Simulation summary

Within DFT (PBEsol), Co3CuAu5In6 (Cm) (far pair) is found to have a shortest Cu···Cu pair distance d_min of 4.981 angstrom.